{"formula": "CsCoInF6", "sg": "Imma", "xc": "HSE06 hybrid DFT", "calculated minimum direct band gap [eV]": 3.72}
{"formula": "AcAuAsH", "sg": "P3m1", "xc": "r2SCAN meta-GGA", "calculated minimum direct band gap [eV]": 0.58, "calculated SOC-corrected band gap [eV]": 0.12}
{"formula": "SrBiTaO6", "sg": "P-31c", "xc": "r2SCAN meta-GGA", "calculated minimum direct band gap [eV]": 2.26, "calculated SOC-corrected band gap [eV]": 2.18}
{"formula": "Er5C2Br9", "sg": "P2_1/c", "xc": "HSE06 hybrid DFT", "remark": "4f levels left out", "calculated minimum direct band gap [eV]": 1.46}
{"formula": "RbNa3Cu2As2", "sg": "Pm", "xc": "HSE06 hybrid DFT", "calculated minimum direct band gap [eV]": 1.43, "calculated SOC-corrected band gap [eV]": 1.05}
{"formula": "Sr2Pb3O8", "sg": "C2/m", "xc": "HSE06 hybrid DFT", "calculated minimum direct band gap [eV]": 2.64, "calculated SOC-corrected band gap [eV]": 2.45, "calculated Eg^dir (with SOC) [eV]": 2.65}
{"formula": "Sr4PtZr3O12", "sg": "P-1", "xc": "HSE06 hybrid DFT", "calculated minimum direct band gap [eV]": 3.55, "calculated SOC-corrected band gap [eV]": 3.36, "calculated Eg^dir (with SOC) [eV]": 3.55}
{"formula": "SrCa2ZnO4", "sg": "Cmcm", "xc": "HSE06 hybrid DFT", "calculated minimum direct band gap [eV]": 4.63, "calculated SOC-corrected band gap [eV]": 4.63}